DFT results

At the r2SCAN+rVV10 level, the reaction OH* + HCOOH → O2CH* + H2O on methylated a-SiO₂ slab modeling SiOCH, bearing 2.8 Si-CH₃ groups and 1.4 OH groups per nm² (surface cell area 1.45 nm²) (remark: one patch of a glass that a learned potential made; the slab may have a lower form) shows a length of the new Si-O bond in the product of 1.67 Å.
At the r2SCAN + Landauer transport level, the fcc Cu(111) / Mo-terminated A15 Mo3Al(001) junction (bottom → top, 18:4 surface cells, ε_max = 2.2%, close-packed rows ∥) (remark: this method missed its lab check on sharp joins of pure metals; an idealized interface) shows a specific resistance of 2.19 fΩ m², a mean electron reflection probability (incident from the lower Cu) of 74.4 %, a mean electron reflection probability (incident from the upper Mo3Al) of 50.4 % and a Landauer conductance per area of 0.2855 ×10¹⁵ S/m².
According to DFT (r2SCAN), molecular O₂ at an interstitial site in a-InGaZnO₄ with a reduced density of 4.75 g/cm³ (charge 0, as a triplet O2 molecule, with O bonded to no metal, and O bonded to Zn at 2.45 Å) (remark: a learned potential made the glass) has a O-O bond length of 1.206 Å, a highest harmonic wavenumber of the defect's atoms, with the host held of 1606 cm-1 and a mean Bader charge of that O of -0.01 e.
At the r2SCAN ΔSCF on r2SCAN+rVV10 geometries level, a C atom (in CH4, which has no bond to the surface; bonded to 4 H) of reacted CH3 (turned into CH4 (with H from the slab, with no bond to the surface)) on Ru(0001), with a full layer of H in fcc hollows (coverage 0.99 per nm²) (remark: other products may be lower) shows a core-level C 1s binding energy (from the Fermi level, calibrated to one measured line) of 284.11 eV.
At the transition-state theory with Eckart tunneling on ωB97M-V//ωB97X-D3(BJ) level, the gas-phase ligand-exchange reaction HfCl₄ + SiH₂I₂ → HfCl₃I + SiH₂ClI (remark: not checked against measurements) shows a log10 of the reaction probability per collision (100 °C, high-pressure limit) of -16.7, a log10 of the reaction probability per collision (200 °C, high-pressure limit) of -14.3, a log10 of the reaction probability per collision (300 °C, high-pressure limit) of -12.7 and a log10 of the reaction probability per collision (400 °C, high-pressure limit) of -11.6.
According to HSE06 on r2SCAN geometries, a Zn atom (bonded to 4 O; 2.63 Å from the defect) at interstitial H (charge -1; as a hydroxyl; nearest metals Zn at 2.4 Å, Zn at 2.4 Å, Zn at 2.6 Å, In at 2.9 Å and In at 3.0 Å) in amorphous In-Ga-Zn oxide (In:Ga:Zn = 2:1:2) (remark: such values missed their lab check; a learned potential made the glass; it may ionize in a larger cell; metals trap two of the electrons, and in HSE06 such forms are almost never as stable as charge +1; includes a lasting rearrangement of the glass) has a quadrupole coupling C_Q of ⁶⁷Zn of -12.2 MHz.
At the ωB97X-D3(BJ) level, gaseous BMe2(NSi2H6)⁺ (doublet, cation of: (disilylamino)dimethylborane) shows a zero-point energy of 3.637 eV.
At the PBEsol (partly with r2SCAN force constants) + T-matrix and Boltzmann transport level, Mg on Ge's site in diamond-cubic Ge (Fd-3m) (charge -2, no free-carrier scattering, 1e20 defects/cm³) (remark: the same calculation in r2SCAN missed its lab check on dopants that give free carriers; the host's gap nearly or wholly closes in this functional; sensitive to a small gap between the defect's levels) shows a mean phonon-defect scattering rate from the force-constant change alone (0.5 THz) of 0.17 ns⁻¹, a mean phonon-defect scattering rate from the force-constant change alone (1 THz) of 4.6 ns⁻¹, a mean phonon-defect scattering rate from the force-constant change alone (1.5 THz) of 190 ns⁻¹, a mean phonon-defect scattering rate from the force-constant change alone (2 THz) of 110 ns⁻¹, a mean phonon-defect scattering rate from the force-constant change alone (3 THz) of 63 ns⁻¹ and a mean phonon-defect scattering rate from the force-constant change alone (4 THz) of 4.9 ns⁻¹.
According to HSE06 on r2SCAN+rVV10 geometries, paired Sc_Al and O_N substituents at the 180° DW on (10-10) in wz-AlN (IDB* zigzag wall, q = +1, defect sites (0.333, 0.667, 0) and (0.667, 0.333, 0) in the paraelectric reference cell, 93 Å² of wall per defect, wall kept planar as it moves) (remark: not checked against measurements; uncorrected for its images' field, which can attract the wall) has a barrier for the wall to step through the defect (easier direction) of 2.459 eV, a barrier for the wall to step through the defect (harder direction) of 2.484 eV, a highest overall climb for the wall to pass the defect (easier direction) of 3.184 eV and a highest overall climb for the wall to pass the defect (harder direction) of 3.251 eV.
At the RPBE//rev-vdW-DF2 level, splitting of SiCl₂N(CH₃)₂* into N(CH₃)₂* + SiCl₂* on the mixed nickel/silicon-terminated NiSi(111) surface (remark: not checked against measurements) shows a reaction energy (each species adsorbed separately) of -0.22 eV.
According to DFT (r2SCAN), a free-standing 1.27 nm diameter [100] nanowire of W (Im-3m) (25 atoms per repeat) has a mean change in bond length on relaxing from the ideal cut of -1.8 % and a largest distance between nuclei across the wire of 12.1 Å.
At the r2SCAN + a Boltzmann size-effect model level, B19 WIr ((110) surface orientation, [001] transport direction, no grain boundaries, purely diffuse surface scattering) (remark: not checked against measurements; its bulk resistivity comes from a calculation that missed its lab check) shows a thin-film resistivity at 295 K (5 nm thick) of 20.4 μΩ cm, a thin-film resistivity at 295 K (10 nm thick) of 16.0 μΩ cm and a thin-film resistivity at 295 K (20 nm thick) of 13.7 μΩ cm.